Calculated properties

Zn8Pb in I4/mmm
functional: DFT (r2SCAN)
computed band-gap energy: 0.0 eV

BaRu2AsP in I4mm
functional: HSE12s
second-order elastic constant C33: 102.6 GPa
second-order elastic constant C44: 34.55 GPa
Hill-averaged Poisson ratio: 0.262
polycrystalline longitudinal elastic wave velocity v_l: 4.727 km/s
isotropic aggregate V_S: 2.683 km/s
Debye temperature Θ_D from the average sound velocity: 325.9 K

Cs2RhBr5 in P4/mmm, keeping the Cs2RhCl5 lattice
functional: hybrid DFT (HSE06)
remark: doubtful
computed direct gap E_g,dir: 0.959 eV

Hf8Ru3Zn in P4/mmm
functional: DFT (PBEsol)
second-order elastic constant C33: 199.7 GPa
second-order elastic constant C44: 84.65 GPa
Hill-averaged Poisson ratio: 0.286
polycrystalline longitudinal elastic wave velocity v_l: 4.277 km/s
isotropic aggregate V_S: 2.343 km/s
Debye temperature Θ_D from the average sound velocity: 295.3 K

NbPtS2Se2 in R3m, at 3 gigapascals
functional: r2SCAN+rVV10
V/N: 19 Å³/atom

Mo3S4Se2 in Cm, at 4 gigapascals
functional: HSE06+D3
computed direct gap E_g,dir: 1.631 eV

BeCd2Te2Se in Cm
functional: PET-MAD-S 1.6 (machine-learned potential)
lowest optical phonon frequency at Γ (imaginary shown as negative): 27.17 1/cm

TiWMoCo in Imm2, under uniaxial strain of +1% in the [010] direction
functional: PBEsol+DMFT
largest local d moment surviving at long times in the paramagnet: 0.498 μB
max. instantaneous d moment: 1.731 μB
mass enhancement m*/m: 1.447